First-principles data

Q: What does PBE+D3(BJ) give for a nanosheet of GeSnS$_{4}$ (constrained to the GeSnSe$_{4}$ lattice) (remark: without LO-TO splitting)?
A: The top optical phonon is 344 cm-1.

Task: estimate the PET-MAD-S 1.6 (machine-learned potential) result for tetragonal Pb$_{2}$Si$_{3}$Ge$_{5}$ (space group I-4m2, No. 119) (remark: without LO-TO splitting).
Answer: top optical phonon 375 cm-1